At the PBEsol ΔSCF on HSE06 geometries level, an O atom (bonded to 4 Hf at 2.10 to 2.23 Å; 4.9 Å into the amorphous HfO2 from the SiO2/HfO2 interface nearest the channel's upper face) in a stack of HfO2/SiO2/Si(001) (remark: atoms' shifts narrowly missed their lab check; one small model of the interface; a final state kept from drawing electrons into an empty level; includes this model's interface dipole) shows an O 1s binding energy shift with respect to the average peak position within the amorphous SiO2 on the upper surface of the channel of -1.04 eV, an O 1s binding energy shift due to initial-state effects, relative to the line averaged over the interior of the amorphous SiO2 film on the channel's upper side of 0.19 eV and a screening contribution to the O 1s binding-energy shift, referenced to the average inside the amorphous SiO2 on top of the channel of -1.23 eV. According to r2SCAN ΔSCF, a complex of O-site N and Zn-site Ga (N_O–Ga_Zn) in zincite (ZnO) (charge 0, atom: O with 1 Ga at 1.90 Å and 3 Zn at 2.00 to 2.03 Å, 1.9 Å from the defect) (remark: such values missed their lab check) has an O 1s core-electron binding energy shift (ΔCEBE) relative to the pristine lattice of 0.45 eV, an initial-state term of ΔEB(O 1s) (defective minus perfect crystal) of 0.45 eV and a screening contribution to the O 1s binding-energy shift with respect to the pristine crystal of 0.00 eV.